First-principles data

| Formula | Case | Theory | Remark | Result |
|---|---|---|---|---|
| clean Ru(0001) | reaction HfCp(NMe2)3 → Hf(C5H5)(NMe2)2* + NMe2* (HfCp(NMe2)3 = (cyclopentadienyl)tris(dimethylamido)hafnium) at a full inhibitor layer of trimethylamine (bound by NMe3 → C3H8N* + ½ H2; 3.2 per nm²), 1.57 nm² supercell | optB88-vdW//r2SCAN+rVV10 | not checked against measurements; a product has no bond to the surface, and might desorb; other bonds change too; the inhibitors move aside, over an unknown barrier | reaction energy to the adsorbed products, relative to the separated reactants 0.77 eV |
| surface reaction Mo(CO)(NO)_ads → Mo(CO)_ads + NO_ads over Mo(111) | - | RPBE//rev-vdW-DF2 | this method puts whole depositions too far uphill | reaction energy for separately adsorbed reactants and products 0.36 eV |